{"compound": "ZnTe (zinc telluride)", "space_group": "Cmcm", "system": "in the unit cell of MnTe", "method": "DFT (PBEsol)", "calculated bandgap [eV]": 0.00, "measured": "unstrained ZnTe (zinc blende, F-43m): band gap = 2.25 eV"}